[WC] Mg₂CdSc₆Hg₃ (space group Cmmm): theoretical electronic band gap = 0.0 eV
[WC] La₂Rh₄NiPtB₂ (space group I4/mmm): DOS within ~0.2 eV of EF = 0.140 states/eV per atom
[HSE06] Nb₂MnRu (space group Fm3̄m): incompressibility = 248 GPa
[mBEEF] CaFeMnGe₂ (space group I4̄m2): theoretical electronic band gap = 0.0 eV
[HSE06] La₃CoAl₃Si₂ (space group P6̄2m): wavenumber of the lowest-lying optical phonon at the Brillouin zone centre (negative if imaginary) = 111.4 cm^-1
[DD-r2SCANH] RbKNa₂Se₂ (space group P4mm): theoretical electronic band gap = 4.1 eV
[PBEsol] W₄Cr (space group I4/m): DOS within ~0.2 eV of EF = 0.550 states/eV per atom, modulus of rigidity (Hill average) = 142.3 GPa, VRH Young's modulus = 370.5 GPa, single-crystal elastic constant C11 = 505.0 GPa, single-crystal elastic constant C12 = 227.0 GPa, single-crystal elastic constant C13 = 200.7 GPa
[PBEsol] Cs4Cd2SnSi (space group Amm2): modulus of rigidity (Hill average) = 5.41 GPa, VRH Young's modulus = 14.26 GPa, polycrystalline Poisson's ratio ν (Hill average) = 0.317, speed of sound (longitudinal, polycrystalline) = 2.116 km s⁻¹, transverse sound velocity vt of the polycrystalline aggregate = 1.095 km s⁻¹
[HSE06] MgGeTe₂ (space group R3̄m): theoretical electronic band gap = 0.6 eV
[r2SCAN+D3(BJ)-ATM] Mg₂VI₆ (space group P3̄1m): magnetization M = 0.3 μ_B/atom
[PET-MAD-S 1.6 (machine-learned potential)] Pb₆SeSTe₄ (space group C2/m): transverse sound velocity vt of the polycrystalline aggregate = 1.680 km s⁻¹, Debye temperature ΘD from the average sound velocity = 174.2 K
[r2SCAN+rVV10] Cu₃MoAs₂ (space group P4̄m2): cell volume per atom = 14 Å^3/atom
[PET-OMat-S (machine-learned potential)] Mg₂GaPN₄ (space group Pmn2₁), (001)-plane biaxial strain: -0.8%: strain energy per atom = 1.528 meV atom⁻¹, mean in-plane normal stress in the tension-positive convention = -2.746 GPa
[HSE06] Sr2CuZn (space group Amm2): DOS within ~0.2 eV of EF = 0.571 states/eV per atom, avg. Fermi velocity vF = 4.950 10⁵ m/s
[r2SCAN+rVV10] PtSiS₃ (space group C2/m) (remark: without LO-TO splitting): ω_max(Γ) = 574 cm^-1
[HSE06] Co₂Pt₂IrAl (space group P4mm): magnetization M = 0.8 μ_B/atom
[LDA] NbRuIrCo (space group Pmmm): cell volume per atom = 13 Å^3/atom
[r²SCAN] SrPdCd₄ (space group P6̄m2), with the lattice vectors of SrPdAg₄: ρλ product along [001] = 8.881 10⁻¹⁶ Ω m²
[r²SCAN] AgSb (space group Amm2): cell volume per atom = 24 Å^3/atom
[HSE06] BaCoNiSb₂ (space group I4̄m2) (remark: doubtful: it relaxed to a cell whose proportions differ from the given one's by over 8%): wavenumber of the lowest-lying optical phonon at the Brillouin zone centre (negative if imaginary) = 51.36 cm^-1
[PET-OMAD-S+D3(BJ) (machine-learned potential)] PCl₃ (space group P1̄): incompressibility = 8 GPa
[PBEsol] Ni₂PdSn (space group P4/mmm): incompressibility = 185 GPa
[HSE06] TiAuIn (space group F4̄3m), with the lattice vectors of HfAuIn: theoretical minimum direct energy gap = 1.073 eV
[PBEsol] YCl (space group R3̄m) (remark: without LO-TO splitting): ω_max(Γ) = 275 cm^-1